Calculated properties

## tantalum monocarbide [Fm-3m, no. 225], one I atom captured by the Ta monovacancy, I adjacent to 6 C
RPBE on rescaled r2SCAN geometries results
remark: not checked against measurements; the small cell strains the interstitial, raising its energy
vacancy trapping energy of interstitial iodine neglecting zero-point energy (positive when trapping is favorable): 7.32 eV
trapping energy of interstitial iodine at the vacancy (positive if trapping is favourable, including r2SCAN zero-point energy): 7.33 eV

## bare m-ZrO2(001) surface, ordered monolayer of the alcohol C18H38O (R-OH → RO* + H*, R = octadecyl, H* on a surface anion), 2.48 × 10¹⁴ molecules/cm², 2 per cell
r2SCAN+rVV10 on rev-vdW-DF2 geometries results
remark: this kind of calculation missed its lab check; such changes were mostly too negative; the surface may rebuild to a lower form
vacuum level shift ΔE_vac on coating, excluding band bending: -1.11 eV

## tantalum diboride [P6/mmm, no. 191], one excess Li atom, kick-out configuration on an B site
r²SCAN results
magnetic moment on the Li atom: 0 μB
relaxation volume: 15.2 Å^3
d_min(Li-B): 1.93 angstrom

## 4H-silicon carbide [P63mc, no. 186], Hg replacing Si (Hg(Si)), 4H polytype, charge +1, spin 3/2, on the hexagonal site of Si, about C3v symmetry, nucleus: C with 4 Si at 1.88 to 1.89 Å, 2.88 Å from the atom with the most spin, mean of 6 alike
HSE06 results
¹³C isotropic hyperfine parameter a_iso: 3.77 MHz
¹³C anisotropic hyperfine parameter b (A∥ = a + 2b): 1.57 MHz
spin-up minus spin-down electron count in the atom's Voronoi cell: 0.042 electrons
atomic s spin population ρs (PAW sphere): 0.002 electrons
p-orbital spin population in the atom's PAW sphere: 0.024 electrons

## sphalerite-type cadmium telluride, interstitial B (B(i))
DD-RSH-CAM results
remark: a lower state may be missing; spin-orbit coupling matters here, and is left out; this method missed its lab check
(3+/+) thermodynamic transition level above the valence band edge: 0.59 eV
(3+/+) thermodynamic transition level below the conduction band edge: 1.38 eV
(+/-) thermodynamic transition level above the valence band edge: 1.84 eV
(+/-) thermodynamic transition level below the conduction band edge: 0.12 eV

## Mn adatom on bare MgO(100), unreacted with the surface
PBEsol results
remark: the same calculation in r2SCAN+rVV10 missed its lab check
atomic binding energy to the surface, referenced to the atom in vacuum (positive if bound): 1.05 eV

## the aqueous cleavage of the Si-N bond of SiF3-N(SiH3)2 (a cluster model of silicon nitride) by F⁻, no further explicit waters, etchant at 1 mol/L, associative path
r2SCAN-D4/SMD//B3LYP-D4 results
remark: this method missed its lab check; with so few waters the separated reactants lie too high, so the etchant seems too reactive
reactant-complex free energy at 25 °C, referenced to the free reactants: 16.5 kJ mol⁻¹
first transition-state free energy referenced to the reactants at infinite separation (silicon–fluorine bond formation, 25 °C): 18.4 kJ mol⁻¹
free energy ΔG of the reaction intermediate referenced to infinitely separated reactants (adduct, 25 °C): -122.5 kJ mol⁻¹
G(product complex) − G(separated reactants) at 25 °C: 32.2 kJ mol⁻¹

## amorphous In2O3 (a-In2O3), O atom (bonded to 4 In; 3.40 Å from the defect) at an O vacancy holding one H (charge +1; as H on metal; the missing O was bonded to 4 In; nearest metals In at 2.3 Å, In at 2.4 Å, In at 2.5 Å, In at 2.5 Å and In at 3.0 Å)
r²SCAN results
remark: not checked against measurements; a learned potential made the glass; without the cell's charged background, about 0.2 eV higher per unit of positive charge; with the core hole its sign may differ
O 1s binding energy shift without final-state effects, relative to the O average in the defect-free film: 0.45 eV
initial-state O 1s core-level binding energy shift relative to the same atom in the defect-free structure: 0.11 eV

## reactant complex for gas-phase oxidative addition of SiH2Cl2 to IrCl3 to give IrH(SiHCl2)Cl3, total spin 1
ωB97X-D3(BJ) results
excess of spin-up over spin-down electrons on the first reactant's atoms: 1.96

## hydroxylated (-111) surface of monoclinic HfO2 with 2.3 terminal OH/nm² and 2.3 bridging OH/nm², band of the Ta-Cl stretch of Cl bonded to Hf and Ta (mixed with the Ta-Cl stretch of Cl bonded to Ta; one mode per cell) at the reacting site after the step O-H* + TaCl5 → O-TaCl4* + HCl, A_cell = 1.3 nm²
r2SCAN+rVV10 results
remark: not checked against measurements; the product may have lower forms; less sure, as it couples to atoms that were held
IIR per cell (E ⊥ surface): 3.1 km/mol

## elementary step SiH2I2* → SiHI2* + H* on TaSi2(10-12) (Si termination) with N(CH3)2 pre-adsorbed at 3.9 per nm², lateral cell area: 1.53 nm²
harmonic transition-state theory on rev-vdW-DF2 results
remark: this method missed its lab check on clean surfaces' barriers; the surface itself rearranges; the layer rearranges into a higher form than its reference, and a lower one may exist; the barrier may be far too high, as the top wasn't joined to the reactant; no saddle, as the path falls straight to the products
base-10 logarithm of the per-site reverse rate constant in s⁻¹ at 300 °C and unit coverages: 6.3

## Al(CH3)2I on the Al-terminated (110) surface of D0₂₃ ZrAl3
detailed balance with unit sticking on rev-vdW-DF2 results
remark: this method missed its lab check on binding energies; some starts fell apart, so it may be short-lived
log10 k_des(200 °C) in s⁻¹: 3.1
log10 k_des(300 °C) in s⁻¹: 5.6
log10 k_des(400 °C) in s⁻¹: 7.4

## N replacing O near the interface of an amorphous HfO2 layer on amorphous InGa3Zn2O8, 6.4 Å from interface 1 in a-InGa3Zn2O8, coordinated by 2 Ga and 1 In
HSE06 results
remark: one site in one model; this method missed its lab check; includes rebonding
mass-weighted displacement ΔQ between charge states +1 and 0: 9.7 amu^½ Å

## In-Ga-Zn oxide (amorphous, 1:2:1 metal atomic ratio), O atom (neighbours Ga at 1.82 Å (which has 4 O), Ga at 1.86 Å (4 O), In at 2.18 Å (5 O)), quenched structure 5, no defects, broadening of 1 eV, energy axis shifted so the ZnO peak matches experiment
r2SCAN with half a core hole results
remark: such values missed their lab check; a learned potential made the glass
O K-edge absorption threshold (taken at a cross-section of 0.25 Mb): 532.80 eV
O K-edge absorption centroid position in the 528–548 eV window: 538.89 eV
energy of the 1st of 2 peaks in the oxygen K-edge X-ray absorption spectrum: 536.2 eV
energy position of oxygen K-edge XANES peak 2 of 2: 541.5 eV

## Zn4SeS3 [P-43m, no. 215], C replacing S (C(S)), alloy with ordered site occupancies
r²SCAN results
remark: the spin is unsure
no. of unpaired e⁻ (charge +3): 1
no. of unpaired e⁻ (charge 0): 2
no. of unpaired e⁻ (charge -1): 1
no. of unpaired e⁻ (charge -2): 0.0
local magnetic moment on the C atom in charge state +3, within its PAW sphere: 0.41 μB
local magnetic moment on the C atom in charge state 0, within its PAW sphere: 0.63 μB

## interstitial H in amorphous In-Ga-Sn-Zn oxide (In:Ga:Sn:Zn = 2:1:1:2), 3-site average, 1 In and 1 Ga neighboring the hydroxyl O, EF = EC, ½H2 reference
HSE06 results
remark: a learned potential made the glass; not checked against measurements
formation energy of the defect in the +1 charge state: -0.72 eV